formula	system	method	remark	result
Y-doped m-Hf0.5Zr0.5O2 (P21/c), 6.25 cat% Y, with 1.56% compensating O vacancies	zero stress, one Hf15Zr15Y2O63 special quasirandom structure (SQS)	HSE06	-	direction-averaged clamped-strain static permittivity 17.8; ε_min^S (static, smallest principal value) 15.4; intermediate principal component of the static permittivity tensor (clamped) 18.3; largest principal static relative permittivity ε^S 19.7
TiO2 (anatase)	(100) film at -3% biaxial strain, space group Imma, the ideal anatase cell's axes, single domain at 0 K and fixed strain	r²SCAN+rVV10 with PBEsol's Born charges and ε∞	this method missed its lab check; its symmetry isn't settled	⟨ε_s⟩ 51.7; static relative permittivity along the film normal 96.1; zero-frequency relative permittivity along a 96.1; static relative permittivity along the b axis 36.1; static ε_r along c 23.0
monoclinic (P21/c) Hf0.5Zr0.5O2 with Sr on 6.25% of the cation sites and compensating vacancies on 3.12% of the O sites	clamped to the polar phase's (001) plane at 0% biaxial strain, in its own lowest orientation, one quasi-random Hf15Zr15Sr2O62 cell	LDA	not checked against measurements	direction-averaged clamped-strain static permittivity 18.3; static κ normal to the film at fixed strain, long axis out-of-plane, 2-fold axis in-plane 15.6; mean electronic dielectric constant 5.05; ε_min^S (static, smallest principal value) 15.3; intermediate principal component of the static permittivity tensor (clamped) 19.6; largest principal static relative permittivity ε^S 20.1
Fe-doped m-HfO2 (P21/c), 6.25 cat% Fe, with 1.56% compensating O vacancies	zero stress, one Hf30Fe2O63 special quasirandom structure (SQS)	LDA	-	direction-averaged clamped-strain static permittivity 18.1; ε_min^S (static, smallest principal value) 15.2; intermediate principal component of the static permittivity tensor (clamped) 18.7; largest principal static relative permittivity ε^S 20.3
polar orthorhombic (Pca21) ZrO2 with uncompensated vacancies on 3.12% of the O sites	(001) film at -2% biaxial strain, Zr32O62 cell	r²SCAN	not checked against measurements	direction-averaged clamped-strain static permittivity 24.2; static relative permittivity ε_r along the film normal at constant strain 26.4; mean electronic dielectric constant 5.49; clamped static relative permittivity along a (long axis) 20.9; static relative permittivity ε_r along the b axis at constant strain 25.1; static dielectric constant parallel to the polarization axis c at constant strain 26.4
Mg-doped polar orthorhombic ZrO2 (Pca2₁) with Mg on 3.12% of cation sites and charge-compensating vacancies on 1.56% of O sites	(001)-oriented film at -3% biaxial strain, single Zr31MgO63 special quasirandom structure	r²SCAN+rVV10	not checked against measurements	direction-averaged clamped-strain static permittivity 23.4; static relative permittivity ε_r along the film normal at constant strain 27.9; mean electronic dielectric constant 5.00; clamped static relative permittivity along a (long axis) 19.3; static relative permittivity ε_r along the b axis at constant strain 22.9; static dielectric constant parallel to the polarization axis c at constant strain 27.9
polar orthorhombic (Pca21) Hf0.5Zr0.5O2 with C on 3.12% of the cation sites	stress-free, one quasi-random Zr16Hf15CO64 cell	HSE06	-	direction-averaged clamped-strain static permittivity 22.0; clamped static relative permittivity along a (long axis) 19.5; static relative permittivity ε_r along the b axis at constant strain 22.8; static dielectric constant parallel to the polarization axis c at constant strain 23.7
titanium-doped ZrO2 in the polar Pca2_1 phase, Ti on 6.25% of cation sites	(001)-oriented film at -2% biaxial strain, single Zr30Ti2O64 special quasirandom structure	r²SCAN+rVV10	not checked against measurements	direction-averaged clamped-strain static permittivity 25.1; static relative permittivity ε_r along the film normal at constant strain 27.7; mean electronic dielectric constant 5.19; clamped static relative permittivity along a (long axis) 21.5; static relative permittivity ε_r along the b axis at constant strain 26.2; static dielectric constant parallel to the polarization axis c at constant strain 27.7
O-deficient orthorhombic Pca2_1 Hf0.5Zr0.5O2 with uncompensated vacancies on 3.12% of the O sites	(001)-oriented film at 0% biaxial strain, single Hf16Zr16O62 special quasirandom structure	r²SCAN+rVV10	not checked against measurements	direction-averaged clamped-strain static permittivity 22.9; static relative permittivity ε_r along the film normal at constant strain 23.6; mean electronic dielectric constant 5.29; clamped static relative permittivity along a (long axis) 20.3; static relative permittivity ε_r along the b axis at constant strain 24.6; static dielectric constant parallel to the polarization axis c at constant strain 23.6
TiO2 (anatase)	(001) film clamped to the lattice of CaRuO3, space group I41/amd, the ideal anatase cell's axes a ≤ b, single domain at 0 K and fixed strain	PBEsol	the same calculation in r2SCAN+rVV10 missed its lab check	⟨ε_s⟩ 66.7; static relative permittivity along the film normal 29.1; zero-frequency relative permittivity along a 85.5; static relative permittivity along the b axis 85.5; static ε_r along c 29.1
anatase-phase TiO2 with 2 Al substituted for Ti and 1 O atom removed in a cell of 8 formula units	lowest arrangement found, (101) film at 0% biaxial strain, space group P-1, the ideal anatase cell's axes, single domain at 0 K and fixed strain	PBEsol	the same calculation in r2SCAN+rVV10 missed its lab check; the anatase cell is partly reconstructed; for one orientation of the dopants	⟨ε_s⟩ 19.4; static relative permittivity along the film normal 15.6; zero-frequency relative permittivity along a 16.2; static relative permittivity along the b axis 23.1; static ε_r along c 19.0
polar orthorhombic Hf0.5Zr0.5O2 doped with 6.25% Sc (cation-site basis) with both compensating (1.56%) and uncompensated (3.12%) vacancies on the O sites	zero stress, one Hf15Zr15Sc2O61 special quasirandom structure (SQS)	PBEsol	not checked against measurements	direction-averaged clamped-strain static permittivity 24.4; mean electronic dielectric constant 5.77; clamped static relative permittivity along a (long axis) 21.3; static relative permittivity ε_r along the b axis at constant strain 25.9; static dielectric constant parallel to the polarization axis c at constant strain 26.1
perovskite SrTiO3 with 1 Bi for Sr and 1 Li for Sr in 4 formula units	lowest arrangement found, stress-free, space group Pm, pseudocubic axes a ≤ b ≤ c, single domain at 0 K and fixed strain	PBEsol	the same calculation in r2SCAN+rVV10 missed its lab check; the cell is polar, so this may be a frozen ferroelectric's response; omits the quantum motion that keeps real SrTiO3 non-polar	⟨ε_s⟩ 70.1; zero-frequency relative permittivity along a 77.9; static relative permittivity along the b axis 93.0; static ε_r along c 39.5
monoclinic (P21/c) Hf0.5Zr0.5O2 with Gd on 6.25% of the cation sites and F on 3.12% of the anion sites	stress-free, one quasi-random Hf15Zr15Gd2O62F2 cell	HSE06	-	direction-averaged clamped-strain static permittivity 18.0; ε_min^S (static, smallest principal value) 15.5; intermediate principal component of the static permittivity tensor (clamped) 18.5; largest principal static relative permittivity ε^S 20.1
polar o-ZrO2 co-doped with cation-site Ga (3.12%) and anion-site F (1.56%)	zero stress, one Zr31GaO63F special quasirandom structure (SQS)	r²SCAN	-	direction-averaged clamped-strain static permittivity 25.8; clamped static relative permittivity along a (long axis) 21.7; static relative permittivity ε_r along the b axis at constant strain 27.7; static dielectric constant parallel to the polarization axis c at constant strain 28.1
germanium-doped Hf0.5Zr0.5O2 in the polar Pca2_1 phase, Ge on 6.25% of cation sites	(111)-oriented film at +1% biaxial strain, single Hf15Zr15Ge2O64 special quasirandom structure	LDA	not checked against measurements	direction-averaged clamped-strain static permittivity 24.5; static relative permittivity ε_r along the film normal at constant strain 24.4; mean electronic dielectric constant 5.28; clamped static relative permittivity along a (long axis) 20.0; static relative permittivity ε_r along the b axis at constant strain 27.0; static dielectric constant parallel to the polarization axis c at constant strain 26.5